Task: estimate the r2SCAN result for the (001) surface of FeCo5Ga6 in Immm (12.0 Å film).
Answer: mean distance to the nearest neighbour 2.429 Å, distance between the film's outermost nuclei 10.34 Å and shortest distance between two atoms 2.383 Å

Task: estimate the PBEsol result for Y substituting for Sr (site 1 of 2) in Sr2Bi2O7 in Imma (1 in 8).
Answer: substitution energy -2.54 eV

Q: What does HSE06 give for Fe5Ga(100) surface in No. 65 (7.8 Å thick film)?
A: The work function is 4.54 eV.

Q: What does r2SCAN+SOC give for TiW7 in P4/mmm?
A: The density of states within about 0.4 eV of the Fermi level is 0.403 states/eV per atom.

Q: What does PET-OMat-S (machine-learned potential) give for Mg4SiGe in No. 123?
A: The shear modulus (Hill average) is 43.02 GPa, the Young's modulus (Hill average) is 104.2 GPa, the energy of mixing from Mg2Ge and Mg2Si in the Fm-3m structure is -0.693 meV/atom, the Poisson's ratio (Hill average) is 0.211, the longitudinal speed of sound in a polycrystal is 6.818 km/s and the transverse speed of sound in a polycrystal is 4.128 km/s.

Task: estimate the vdW-DF-cx result for substitutional Re in fcc nickel (1 out of 27).
Answer: density of states within about 0.4 eV of the Fermi level 1.528 states/eV per atom, spin polarisation near the Fermi level -45.07 %, net spin moment of the cell 12.38 μB and largest spin moment on one atom 0.635 μB

Q: What does HSE06 give for a neutral missing Te atom (site 2 of 2) in scandium sesquitelluride (Sc2Te3) in No. 12 (supercell of 30 atoms)?
A: The computed widest gap near the Fermi level is 0.955 eV.

Q: What does HISS give for an ultrathin sheet of AsSBr in No. 11 (N = 2 layers)?
A: The electron affinity is 4.66 eV.